| Formula | Space group | Case | Method | Remark | Result |
|---|---|---|---|---|---|
| the gas-phase dissociative ionization e⁻ + IrO3 → IrO2 + O⁺ + 2 e⁻ | - | - | ωB97M-V//ωB97X-D3(BJ) | not checked against measurements; the double hybrid and the other functionals disagree | reaction threshold energy from thermochemistry at 0 K 17.88 eV |
| single Ru vacancy at the mixed Ru/Si-terminated RuSi(110) surface (CsCl type) | - | unreconstructed surface | GGA-PBEsol | not checked against measurements | E$_{form}$^eff (T = 300 °C, vs. bulk crystal at exact stoichiometry) 0.41 eV |
| gaseous NiI2 | - | name: nickel diiodide | PBE0-D3(BJ)//ωB97X-D3(BJ) | not checked against measurements | ionisation energy (vertical) 9.29 eV; adiabatic electron affinity (EA_a) 3.19 eV |
| conversion of adsorbed MoO$_{2}$F$_{2}$ and adsorbed aluminum into adsorbed MoO$_{2}$F and adsorbed AlF on Mo(110) | - | - | harmonic transition-state theory on r2SCAN+rVV10//rev-vdW-DF2 | the same calculation in rev-vdW-DF2 missed its lab check on barriers | base-10 logarithm of the per-site forward rate constant in s⁻¹ at 200 °C and unit coverages 11.4; base-10 logarithm of the per-site forward rate constant in s⁻¹ at 300 °C and unit coverages 11.6; base-10 logarithm of the per-site forward rate constant in s⁻¹ at 400 °C and unit coverages 11.7; log10 of the site-normalized backward rate constant in s⁻¹ at unit coverages, 300 °C 1.7 |
| gaseous MgCl(SH)⁺ | - | doublet, cation of: chloro(sulfanyl)magnesium | ωB97X-D3(BJ) | - | mode 1 harmonic frequency (6 modes sorted low to high) 49 cm^-1; mode 2 harmonic frequency (6 modes sorted low to high) 53 cm^-1; mode 3 harmonic frequency (6 modes sorted low to high) 247 cm^-1; mode 4 harmonic frequency (6 modes sorted low to high) 545 cm^-1; mode 5 harmonic frequency (6 modes sorted low to high) 591 cm^-1; mode 6 harmonic frequency (6 modes sorted low to high) 2683 cm^-1 |
| CCCCC* on Ir(211) | - | - | optB88-vdW//rev-vdW-DF2 | the same calculation in rev-vdW-DF2 missed its lab check | formation energy relative to CH$_{4}$(g) and H$_{2}$(g) 7.61 eV |
| wurtzite GaN doped with 25% Sc on the cation sites | - | no applied stress, one SQS realization with cell contents Ga$_{36}$Sc$_{12}$N$_{48}$ | r2SCAN+rVV10 | - | ρ 5.366 g/cm^3; effective polar-mode frequency perpendicular to the c-axis 544 cm^-1; effective polar phonon frequency parallel to c 481 cm^-1 |
| As$_{2}$Ni$_{4}$Sc | P4$_{2}$/mnm, tetragonal | structure optimized with r2SCAN | r2SCAN + spin-orbit coupling + Boltzmann transport with a constant relaxation time | the same calculation in r2SCAN missed its lab check on Hall coefficients for a constant mean free path; the mean Hall coefficient's sign depends on the scattering that is assumed; so anisotropic that a polycrystal's value can lie far from the mean | ordinary R$_{H}$ (B ∥ a, B → 0, 295 K) 1.02 ×10⁻¹⁰ m³/C; low-field ordinary Hall coeff. (295 K, B ∥ c, n-type negative) 5.18 ×10⁻¹⁰ m³/C; 295 K ordinary Hall coeff. (low field, avg. over directions, − for electrons, + for holes) 2.40 ×10⁻¹⁰ m³/C |
| bare Cu(111) | - | Si atom (in ClH2Si; bonded to 2 H and Cl, and to 3 Cu of the surface) of reacted SiH3Cl (split into ClH2Si (on Cu) and H (on Cu)), coverage 1.14 per nm² | PBEsol ΔSCF on r2SCAN+rVV10 geometries | not checked against measurements; other products may be lower | chemical shift of the silicon 2p3/2 binding energy relative to silicon bound to 3 H and Cl in SiH$_{3}$Cl vapour, after adding the work function that the surface has before adsorption -2.78 eV |
| ferroelectric LiO$_{3}$Ta | R3c, rhombohedral | aluminum-on-tantalum substitution (Al$_\text{Ta}$) | DD-RSH-CAM | this charge state isn't settled | minimum Al–O interatomic distance in charge state +1 1.75 Å; Al displacement from the ideal lattice site, charge state +1 0.52 Å; minimum Al–O interatomic distance in charge state -2 1.89 Å; Al displacement from the ideal lattice site, charge state -2 0.03 Å |
| CH$_{3}$CHO on Co/Si-terminated CoSi$_{2}$(110) | - | - | optB88-vdW//rev-vdW-DF2 | the same calculation in rev-vdW-DF2 missed its lab check | chemisorption or physisorption energy (negative if bound) -1.84 eV; formation energy relative to CH$_{4}$(g), H$_{2}$O(g) and H$_{2}$(g) 0.65 eV |
| alpha-Al2O3 | R-3c | Cl on O's site next to a vacancy of Al, charge +1, spin 1/2, about C1 symmetry, nucleus: Al with 6 O at 1.80 to 1.98 Å, 1.92 Å from the atom with the most spin | r2SCAN on HSE06 geometries | the ground state is unsure; the isotropic part lacks core polarization | ²⁷Al isotropic hyperfine coupling constant -12.1 MHz; axial hyperfine coupling constant b of ²⁷Al with A∥ = a + 2b 0.62 MHz |
| a-InGaZnO (In:Ga:Zn = 2:1:2) with one O atom replaced by N | - | site average, E$_{F}$ at the conduction-band edge, referenced to ½N$_{2}$ and ½O$_{2}$ | DD-PBE0 | a learned potential made the glass; not checked against measurements, and a related check on crystals missed | ΔE$_{f}$ (charge +1) 5.67 eV; ΔE$_{f}$ (charge -1) 3.62 eV |
| single manganese atom on the ruthenium (0001) surface covered by a full monolayer of hydrogen at fcc hollow sites | - | - | r2SCAN+rVV10 | - | d$_{TS}$(ad–H), shortest, lowest-barrier hop 1.86 Å; height above the topmost atom of the clean surface at the saddle point of the lowest-barrier hop 1.08 Å; Bader charge at the transition state for the most favourable hop 0.81 e; unsigned Hirshfeld spin moment of the adatom in the transition state for the easiest hop 4.56 μ_B |
| gas-phase dissociation CoCp(PH3)⁻ → Co(PH3)⁻ (rearranged) + Cp | - | - | ωB97M-V//ωB97X-D3(BJ) | not checked against measurements | 0 K dissociation energy 2.80 eV |
| C | Fd$\bar{3}$m, cubic | inclusion of four hexagonally stacked layers on (111), for the pair of bounding faces | HSE06 on r2SCAN geometries | not checked against measurements | planar fault energy 671 mJ/m² |